First-principles data

At the hybrid DFT (HSE06) level, the zirconium rhodium arsenide ZrRhAs (F-43m) shows a theoretical Eg of 1.72 eV.
At the hybrid DFT (HSE06) level, Sr2Cu2CoO2Se2 (I4/mmm) shows a theoretical Eg of 2.23 eV.
In experiments on GaAs (F-43m), the band gap is 1.4 eV (cubic, 298 K). At the hybrid DFT (HSE06) level, zinc-blende GaAs shows a theoretical Eg of 1.45 eV.
According to hybrid DFT (HSE06), Ag3(SeO4)F (P-43m) has a theoretical Eg of 2.00 eV.
According to hybrid DFT (HSE06), In2MoO10Te2 (P2_1/c) has a theoretical Eg of 3.97 eV.
According to DFT (r2SCAN), the sodium oxide Na2O2 (Immm) has a theoretical Eg of 2.53 eV.
According to r²SCAN+U, the nickel thorium oxide NiThO3 (Pnma) has a theoretical Eg of 3.94 eV.
At the DFT (r2SCAN) level, ordered Ba0.75Ca0.25O (Amm2) shows a theoretical Eg of 2.78 eV.
As measured, AlV3 (Pm-3n) has a band gap of 0 eV (A15, a metal, no gap). At the DFT (r2SCAN) level, A15 AlV3 shows a theoretical Eg of 0.00 eV.
According to hybrid DFT (HSE06), BiInS2 (P21/m) has a theoretical Eg of 0.24 eV.
At the hybrid DFT (HSE06) level, BiS (P-3m1) shows a theoretical Eg of 0.00 eV.
According to DD-RSH-CAM with spin-orbit coupling, the rubidium scandium telluride RbScTe2 (R-3m) has a theoretical Eg of 1.68 eV.
According to hybrid DFT (HSE06), the zinc indium tin oxide ZnIn2SnO6 (R3) has a theoretical Eg of 2.97 eV.
According to hybrid DFT (HSE06), ordered CaSe0.2S0.8 (I4/mmm) has a theoretical Eg of 3.25 eV.
In experiments on AlCuSe2 (I-42d), the band gap is 2.6 eV. According to DD-r²SCANH with spin-orbit coupling, chalcopyrite AlCuSe2 has a theoretical Eg of 2.48 eV.
At the r²SCAN+U level, the manganese tin oxide Mn2Sn3O8 (P6_3mc) shows a theoretical Eg of 0.89 eV.
At the hybrid DFT (HSE06) level, Li4Sr3Ge2N6 (C2/m) shows a theoretical Eg of 3.39 eV.
At the hybrid DFT (HSE06) level, the indium niobium oxide InNbO3 (R-3) shows a theoretical Eg of 1.53 eV.
At the DFT (r2SCAN) level, CdAg2GeO4 (I-4) shows a theoretical Eg of 0.00 eV.
According to hybrid DFT (HSE06), spinel Ga2ZnO4 (Fd-3m) has a theoretical Eg of 4.40 eV.
According to hybrid DFT (HSE06), Al3NaSi3O11 (P2_1/c) has a theoretical Eg of 5.24 eV.
According to DFT (r2SCAN), Hf2Ta2Al3 intermetallic (P6/mmm) has a theoretical Eg of 0.00 eV.
At the hybrid DFT (HSE06) level, the lead tin telluride Pb3SnTe4 (Pm-3m) (remark: without spin-orbit coupling) shows a theoretical Eg of 0.36 eV.
At the DFT (r2SCAN) level, the strontium iridium nitride Sr2IrN2 (I4/mmm) shows a theoretical Eg of 0.00 eV.